DFT results

The reaction O-H* + O-Ga(OH)2* → (O)2Ga(OH)* + H2O (condensation; following O-H* + GaMe3 → O-GaMe2* + CH4 and then O-GaMe2* + H2O → O-GaMe(OH)* + CH4 and then O-GaMe(OH)* + H2O → O-Ga(OH)2* + CH4; the grafted Ga is bonded to one O and one OH of the surface) on hydroxylated β-Ga2O3(010) with 5.8 terminal and 5.8 bridging OH/nm² (1.37 nm² cell) was studied in rev-vdW-DF2//r2SCAN+rVV10 (remark: not checked against measurements), where its reaction energy (to the separated products, at the best site found) equals 1.05 eV.

vacancy-compensated Ba-doped HfO2 (monoclinic, P21/c) with 6.25% Ba on cation sites and 3.12% vacancies on O sites (clamped to the polar phase's (111) plane at 0% biaxial strain, in its own lowest orientation, one quasi-random Hf30Ba2O62 cell) was studied in LDA (remark: not checked against measurements; the monoclinic phase is strongly distorted), where its shortest edge of the pseudocubic cell equals 5.040 Å, its middle edge of the pseudocubic cell equals 5.126 Å and its longest edge of the pseudocubic cell equals 5.317 Å.

Within optB88-vdW//rev-vdW-DF2, the surface reaction MoI4* + Si* ⟶ MoI3* + SiI* over Si-terminated Mo3Si(110) with 8.9 nm⁻² of preadsorbed Si (1.35 nm² cell) (remark: the same calculation in rev-vdW-DF2 missed its lab check on clean surfaces' barriers) is found to have an activation barrier from the separately adsorbed reactants of 0.50 eV.

Within HSE06 ΔSCF on r2SCAN+rVV10 geometries, a surface O atom (bonded to H and Si, and to S of the adsorbate; donating an H bond to O; 0.2 Å below the adsorbate-free surface's top heavy atom) beside adsorbed atomic S on α-quartz SiO2(0001) surface at a geminal hydroxyl coverage of 9.7 nm⁻² (coverage 0.70 per nm²) (remark: its lab check passed, but had no case like this; at best metastable, as a reacted form is lower) is found to have a core-level O 1s binding energy (from the vacuum level of the adsorbate-free surface, calibrated to one measured line) of 539.42 eV and a core-level O 1s binding-energy shift (relative to the substrate's own line) of 1.44 eV.

the loss of one H atom from adsorbed CH3CH2I to the Mo(110) surface, leaving CH3CHI* and H*, at a PF3 precoverage of 3.6 per nm² (1.12 nm² cell) was studied in harmonic transition-state theory on r2SCAN+rVV10//rev-vdW-DF2 (remark: the same calculation in rev-vdW-DF2 missed its lab check on clean surfaces' barriers; the path may rise further; any barrier to entering the layer is left out; only an estimate, as no saddle converged; further bonds break past the saddle), where its log10 of the reaction probability per collision from the gas (300 °C, if the layer doesn't block it) equals -0.1.

One impact of a neutral 25 eV Ar atom on pristine monoclinic HfO2(-111) (incident at 30° from the normal, on a line that passes 1.97 Å from O 1.0 Å below the top and 0.48 Å from Hf 1.5 Å below the top, slab at 0 K, depths below the host's highest atom, negative above it) was studied in r2SCAN molecular dynamics (remark: one trajectory, not a mean), where its kinetic energy of the slab (at 134.3 fs) equals 3.97 eV and its kinetic energy of the slab (at 218.3 fs) equals 5.37 eV.

Within r2SCAN+rVV10, the tetragonal SrTiO3(001) surface with TiO2 termination, bare to begin with, plus 2.5 adsorbed HF per nm² (1.21 nm² cell) (remark: a rebuilt layer, which a real surface needn't reach; from a provisional projection) is found to have a mean H-O ICOHP (added H bonded to 1 O) of -9.42 eV and a mean H-O bond order ICOBI (added H bonded to 1 O) of 0.79.

Within r2SCAN with semicore states, a Ga atom (bonded to 5 O at 1.88 to 2.00 Å) (the lower in coupling of 2 such) in amorphous In-Ga mixed oxide with a molar In-to-Ga ratio of 1:5 (defect-free, quenched sample 5) (remark: such values missed their lab check; a learned potential made the glass) is found to have a quadrupole coupling C_Q of ⁷¹Ga of 10.8 MHz.